Calculated properties

Sn5Si6Ge (space group P1) by r2SCAN meta-GGA (remark: doubtful: it includes the strain energy of another functional's geometry) => alloy formation enthalpy from the P21 parent compounds SiGe and SnSi -21.49 meV atom⁻¹